Calculated properties

Crystal  Space group  System  Functional  Remark  Result
Zn2AgAu3  P4/mmm  -  DFT (PBEsol)  -  bulk modulus 142 GPa
Be2BaAs2  I4/mmm  -  optB88-vdW  -  average volume per atom 20 Å^3/atom
BeAl2SiP4  I-42m  -  DFT (PBEsol)  -  bulk modulus 91 GPa
Ca4NSbTe  Cmcm  -  r2SCAN meta-GGA  -  min. optical phonon freq. at Γ (imag. as negative) 78.56 cm^-1; relative permittivity ε_r (electronic contribution, averaged over directions) 7.221; orientationally averaged refractive index in the long-wavelength limit 2.687
Cd2Zn2Se2TeS  P1  -  PET-OMat-S+D3(BJ) (machine-learned potential)  -  min. optical phonon freq. at Γ (imag. as negative) 44.94 cm^-1
AlGa3SbAs3  Pm  -  DFT-LDA  doubtful: it includes the strain energy of another functional's geometry  ΔH_f -0.3 eV atom⁻¹
Sn2CdZnP3As  P1  +1% biaxial strain in the (001) plane  HSE06 hybrid DFT  -  maximum first-shell bond length around cadmium 2.648 Å; perpendicular strain ε_⊥ along the (001) normal -1.032 %
magnesium cyanamide (MgCN2)  R-3m  +2% biaxial strain in the (11-20) plane, other dimensions held  optB86b-vdW  -  strain energy 8.241 meV/atom; direction-averaged in-plane stress σ_ip (positive for tension) 6.017 GPa
GaNiW4C2  P-6m2  on the lattice of V4NiGaC2  MS1  -  DOS within ~0.2 eV of E_F 0.735 states/eV per atom
CsFr3At4  Im-3m  -  DFT (PBEsol)  -  static relative permittivity 8
SiGe3O8  P-4  -1.2% biaxial strain in the (001) plane  HSE06 hybrid DFT  -  average volume per atom 16 Å^3/atom
AlIn2N3  Cmc2_1  -  r2SCAN meta-GGA  -  min. optical phonon freq. at Γ (imag. as negative) 105.5 cm^-1; mean κ_lat (T = 300 K) 48.97 W/(m·K); isotropic average of the lattice thermal conductivity tensor at 300 K in the absence of isotopic disorder 49.25 W/(m·K)
YB  P2_1/m  -  DFT-LDA  -  DOS within ~0.4 eV of E_F 0.680 states/eV per atom
YSc5WO12  P1  +2% biaxial strain in the (001) plane, other dimensions held  r2SCAN meta-GGA  -  average nearest-neighbor distance ⟨d_NN⟩ 2.027 Å; shortest O nearest-neighbour distance 1.913 Å; maximum first-shell bond length around oxygen 2.346 Å
AgNa2Sb  Cmcm  -  AM05  -  calculated electronic band gap 0.6 eV
SnZrHfSe6  P312  -  r²SCAN+D3(BJ)  -  average volume per atom 26 Å^3/atom
ZnAg2SiSe2S2  C2  -  DFT-LDA  -  ΔH_f -0.4 eV atom⁻¹
GeSi3  R-3  -0.5% uniaxial strain along [0001]  SCAN  -  DOS within ~0.2 eV of E_F 0.071 states/eV per atom
ScAs3Te6  R3m  -  DFT-LDA  without LO-TO splitting  ω_max(Γ) 256 cm^-1
Ta3Nb3Mo2WMn3  Imm2  -  DFT-LDA  doubtful: it includes the strain energy of another functional's geometry  energy relative to the composition-weighted average of TaNbMoMn and TaNbWMn in their F-43m forms -0.359 meV/atom
Pt4MoTa  Pmmm  -  PET-MAD-S 1.6 (machine-learned potential)  -  average volume per atom 15 Å^3/atom
GeSn2Se6  C2/m  -  DFT-LDA  -  calculated electronic band gap 0.2 eV
Al7CdCa2  P4mm  -  HSE06 hybrid DFT  -  ΔH_f -0.2 eV atom⁻¹
TiIrBi  F-43m  at 2 GPa  HSE06 hybrid DFT  -  min. optical phonon freq. at Γ (imag. as negative) 173.2 cm^-1
In3NAs2  Imm2  -  HISS  -  average volume per atom 23 Å^3/atom
Mg5SSe4  Immm  +3.6% uniaxial strain along [010], other dimensions held  HSE06 hybrid DFT  -  calculated smallest direct gap 2.783 eV
TaKN2  I-42d  -  DFT (PBEsol)  -  orientationally averaged refractive index in the long-wavelength limit 2.374; refractive index difference n_e − n_o 0.071
In3AlSbAs3  Pm  -  DFT (PBEsol)  -  Debye temperature from elastic wave velocities 239.7 K
Al7P4Sb3  R3  -  BEEF-vdW  -  electron effective mass m* 0.34 m_0
Hg3CdSeS2Te  Cm  -  vdW-DF3-opt1  -  ΔH_f -0.2 eV atom⁻¹
MoW3S3Se5  P3m1  -2% biaxial strain in the (0001) plane  r²SCAN+D3(BJ)  -  strain energy 13.31 meV/atom; direction-averaged in-plane stress σ_ip (positive for tension) -5.644 GPa
CaSn2  P-3m1  +4.5% uniaxial strain along [11-20], other dimensions held  r2SCAN meta-GGA  -  average nearest-neighbor distance ⟨d_NN⟩ 3.018 Å; shortest Ca nearest-neighbour distance 3.251 Å; maximum first-shell bond length around calcium 3.333 Å